First-principles data

crystal & symmetry & case & theory & remark & surface energy [J/m²] \\
\hline
HfTiN$_2$ & P4/mmm, No. 123 & (110) surface plane, 6.5 Å film & DFT (r2SCAN) & doubtful: it includes the strain energy of another functional's geometry & 1.51 \\
CdZn$_2$Te$_3$ & P3m1, No. 156 & (11-20) surface plane, 8.9 Å film & DFT-PBEsol & doubtful: it includes the strain energy of another functional's geometry & 0.36 \\
GaAlN$_2$ & Pmn2$_1$, No. 31 & (100) surface plane, 6.3 Å film & PET-OMat-S (machine-learned potential) & - & 1.93 \\
PdNi$_3$ & Pmmm, No. 47 & (110) surface plane, 4.1 Å film & DFT-PBEsol & - & 1.99 \\